DFT results

ScTi4N5 in Immm, (010) surface
functional: r²SCAN
work function: 2.6 eV

Nb2LiO5 in P1
functional: r²SCAN
volume: 12 Å³ per atom

ScAgBa2O4 in P4/mmm
functional: r²SCAN
electronic permittivity by r2SCAN: 4.47

ZnNa4O3 in Cc
functional: r2SCAN+U
net moment: 0.0 μB per atom